tetragonal Sc₅Mg₂Ni₂Rh in No. 127 was studied in r2SCAN meta-GGA, where its V/N equals 19.3 Å3/atom.

Within r2SCAN meta-GGA, monoclinic NiRhZn₄ in No. 12 is found to have a V/N of 12.9 Å3/atom.

tetragonal La₃Rh₂(CN)₂N in No. 139 was studied in r2SCAN meta-GGA, where its V/N equals 14.6 Å3/atom.

orthorhombic Tl₂Cu₃FeTe₄ in No. 21 was studied in r²SCAN+rVV10, where its V/N equals 24.9 Å3/atom.

Within r²SCAN+rVV10, monoclinic Fr₃Al₂As₃ in No. 11 is found to have a V/N of 32.8 Å3/atom.

Within r²SCAN+rVV10, monoclinic Sc₅MgSb₆ in No. 12 is found to have a V/N of 25.4 Å3/atom.

monoclinic Zr₂Ti₄In₃ in No. 12 was studied in r2SCAN meta-GGA, where its V/N equals 20.1 Å3/atom.

Within r2SCAN meta-GGA, orthorhombic IrGaGe₂ in No. 63 is found to have a V/N of 16.5 Å3/atom.

NaLi2SbBr6 in R3 was studied in r²SCAN+rVV10, where its V/N equals 27.0 Å3/atom.

Within r2SCAN meta-GGA, monoclinic RuS₃O₉ in No. 9 is found to have a V/N of 13.6 Å3/atom.

Within r2SCAN meta-GGA, orthorhombic Sr₂Ni₃Ge₂ in No. 51 is found to have a V/N of 19.6 Å3/atom.

triclinic C₂₄H₃₈Cu₄I₆N₄O₄ in No. 2 was studied in r²SCAN+rVV10, where its V/N equals 11.2 Å3/atom.